HgZnS2 (Pna21), P substituting for S (site 1 of 2), 1 in 16 by r2SCAN+rVV10 → substitutional energy 2.2 eV
AuGaSe2 (Cc), neutral Se vacancy (site 2 of 2), 32-atom cell, from the pure elements by DFT-PBEsol → formation enthalpy 1.6 eV
I4 Li1 Sc1 (No. 12) by HSE06+D3(BJ) → calculated largest energy gap near the Fermi level 2.544 eV, calculated occupied-unoccupied gap 2.544 eV
Al1 Ga2 P3 Si3 (No. 8) by AM05 (remark: doubtful: it includes the strain energy of another functional's geometry) → ΔE_f -0.3 eV per atom
ZrNbMn4 (P-3m1), (10-10) surface, 4.2 Å film by DFT-HSE06 (remark: doubtful: it includes the strain energy of another functional's geometry) → surface energy 1.9 J/m²
TaV2N (C2/m), (010) surface, 8.7 Å film by MVS → calculated E_gap 0.0 eV
Al4 As1 P3 (No. 38) by B3PW91 → calculated largest energy gap near the Fermi level 2.524 eV, calculated occupied-unoccupied gap 2.524 eV
Cu1 In1 S2 (1 0 0) (No. 62), 12.8 Å slab by DFT-HSE06 → IP 6.5 eV [observed: Cu1 In1 S2 (I-42d): ionisation energy 5.05 eV]
Ir2Rh9Co (P4/mmm), neutral Ir-on-Co antisite, 48-atom cell by DFT-PBEsol (remark: not the ground state) → N(E) within ~0.4 eV of E_F 1.263 states/eV per atom, DOS spin polarization near E_F -1.31 %, total spin moment per cell 5.806 Bohr magnetons, highest spin moment of any atom 1.620 Bohr magnetons
Hf1 Ru2 Ta1 (No. 225) by DFT-PBEsol → mean atomic volume 16 Å³ per atom
Hf2SnSSe5 (P3m1), Zr substituting for Sn, 1 in 4 by HISS → calculated largest energy gap near the Fermi level 0.898 eV, calculated occupied-unoccupied gap 0.898 eV
Al1 As3 In2 (101̄0) (No. 186), 3.6 Å slab by DFT-HSE06 → surface energy 0.4 J/m²
BaZn2Si2 (I4/mmm) by HISS+SOC → N(E) within ~0.2 eV of E_F 0.137 states/eV per atom
Hf5 In3 (No. 65), neutral hafnium vacancy defect (Vac_Hf) (site 2 of 3), 32-atom simulation cell by DFT-r2SCAN → mean radial displacement of the defect's first coordination shell (positive outward) -0.037 angstrom, maximum host-atom displacement 0.108 angstrom
pyrite-type PbO2 (Pa-3), In substituting for Pb, 1 in 8 by r2SCAN+rVV10 → substitutional energy -0.3 eV
Al3 Ga7 (No. 2), lithium incorporated on the gallium sublattice (Li_Ga) (site 4 of 4), 1/28 substitution by DFT-r2SCAN (remark: doubtful: it includes the strain energy of another functional's geometry) → substitutional energy -1.2 eV
Hf2Co3Si4 (P21/c), (001) surface, 4.8 Å film by DFT-r2SCAN → N(E) within ~0.2 eV of E_F 0.667 states/eV per atom
Au2 Cs1 Rb1 (No. 38) by revTPSS (remark: doubtful: it includes the strain energy of another functional's geometry) → ΔE_f -0.1 eV per atom
Al12 Ga3 Zn1 (No. 123), neutral aluminum vacancy defect (Vac_Al) (site 2 of 5), 32-atom simulation cell, with respect to the elemental phases by DFT-PBEsol (remark: doubtful) → formation enthalpy 0.3 eV
Al7 As1 Ga1 N7 (No. 6) by r2SCAN0 → calculated occupied-unoccupied gap 1.637 eV
Co2 Ge1 Ru1 Si2 (1 1 0) (No. 99), 8.1 Å slab by DFT-r2SCAN (remark: doubtful) → surface energy 1.1 J/m²
Ba2 Ga3 In1 Mg4 (No. 115) by MGGAC → N(E) within ~0.4 eV of E_F 0.584 states/eV per atom
Ir1 Ni5 Pt4 (1 0 1) (No. 123), 10.6 Å slab by DFT-r2SCAN → total magnetic moment per atom 0.6 μB/atom
K2 Mo1 O3 S1 (No. 12), neutral sulfur vacancy defect (Vac_S), 28-atom simulation cell by PBEsol+DMFT → largest long-lived d-shell local moment in the paramagnetic state 0.052 Bohr magnetons, maximum equal-time d-shell moment 1.478 Bohr magnetons